Q: What does RPBE on r2SCAN+rVV10 geometries give for a tetragonal PbTiO3(001) thin film (space group P4mm) with palladium (001) top and bottom electrodes shorted together (17 cation planes thick, ending in TiO2, fcc Pd strained to fit the film, abrupt single-domain model) (remark: the same calculation in r2SCAN+rVV10 missed its lab check; carriers spilled into the film in r2SCAN+rVV10, so barriers and fields reflect a pinned band edge, not the interface; includes any change in the interface's bonding)?
A: The change in electron Schottky barrier height on polarization reversal (P away from minus toward the electrode) is 1.03 eV.

Q: What does LDA on r2SCAN+rVV10 geometries give for (111)-oriented polar orthorhombic Hf0.5Zr0.5O2 (space group Pca2_1) between short-circuited molybdenum-terminated MoN(0001) electrodes (6 cation planes thick, ordered alloy, NiAs-type MoN strained to fit the film, abrupt single-domain model, polarization counted from cubic fluorite) (remark: the same calculation in r2SCAN+rVV10 missed its lab check; the electrode is strained by up to 5.4%; includes any change in the interface's bonding)?
A: The change in electron Schottky barrier height on polarization reversal (P away from minus toward the electrode) is 0.24 eV.

Task: estimate the r2SCAN+rVV10 result for FE BaTiO3 (tetragonal, P4mm, (001) orientation) contacted on both sides by TiC(001) electrodes shorted together (16 cation planes thick, ending in TiO2 below and BaO above, rock-salt TiC strained to fit the film, abrupt single-domain model, at the top electrode) (remark: this method missed its lab check; the electrode is strained by up to 8.2%; sensitive to the k-mesh; carriers spilled into the film in r2SCAN+rVV10, so barriers and fields reflect a pinned band edge, not the interface; includes any change in the interface's bonding).
Answer: change in electron Schottky barrier height on polarization reversal (P away from minus toward the electrode) -0.51 eV, electron barrier for polarization away from the electrode minus that for polarization toward it, with the difference scaled to a thick film -0.56 eV and effective screening length of the metal–ferroelectric interface -0.072 Å

Q: What does LDA on r2SCAN+rVV10 geometries give for the Ru(0001)/w-AlN(0001)/Ru(0001) junction in short circuit (8 cation planes thick, hcp Ru strained to fit the film, abrupt single-domain model) (remark: the same calculation in r2SCAN+rVV10 missed its lab check; sensitive to the k-mesh; includes any change in the interface's bonding)?
A: The change in electron Schottky barrier height on polarization reversal (P away from minus toward the electrode) is -0.17 eV.

Q: What does RPBE on r2SCAN+rVV10 geometries give for (0001)-oriented wurtzite AlN between shorted (110)-oriented tungsten electrodes (8 cation planes thick, bcc W strained to fit the film, abrupt single-domain model) (remark: the same calculation in r2SCAN+rVV10 missed its lab check; includes any change in the interface's bonding)?
A: The change in electron Schottky barrier height on polarization reversal (P away from minus toward the electrode) is -0.84 eV.

Q: What does PBEsol with a finer k-mesh on r2SCAN+rVV10 geometries give for a tetragonal PbZr0.5Ti0.5O3(001) thin film (space group P4mm) with aluminum (001) top and bottom electrodes shorted together (17 cation planes thick, ending in (Zr,Ti)O2, ordered alloy, fcc Al strained to fit the film, abrupt single-domain model) (remark: the same calculation in r2SCAN+rVV10 missed its lab check; carriers spilled into the film in r2SCAN+rVV10, so barriers and fields reflect a pinned band edge, not the interface; includes any change in the interface's bonding)?
A: The change in electron Schottky barrier height on polarization reversal (P away from minus toward the electrode) is -0.62 eV.

Task: estimate the LDA on r2SCAN+rVV10 geometries result for (0001)-oriented wurtzite AlN between short-circuited carbon-terminated TiC(111) electrodes (8 cation planes thick, rock-salt TiC strained to fit the film, abrupt single-domain model) (remark: the same calculation in r2SCAN+rVV10 missed its lab check; includes any change in the interface's bonding).
Answer: change in electron Schottky barrier height on polarization reversal (P away from minus toward the electrode) -2.40 eV

Task: estimate the LDA on r2SCAN+rVV10 geometries result for a shorted capacitor of polar (Pca21) ZrO2 (001) between Zr-ended ZrN(111) electrodes (8 cation planes thick, rock-salt ZrN strained to fit the film, abrupt single-domain model, polarization counted from cubic fluorite) (remark: the same calculation in r2SCAN+rVV10 missed its lab check; the electrode is strained by up to 6.2%; a band edge is near the Fermi level in r2SCAN+rVV10, so carriers may spill into the film; includes any change in the interface's bonding).
Answer: change in electron Schottky barrier height on polarization reversal (P away from minus toward the electrode) 0.24 eV